First-principles data

Crystal; Symmetry; Method; Bulk modulus [GPa]
In1 O4 Sc1 Zn1; R3m; PBEsol; 156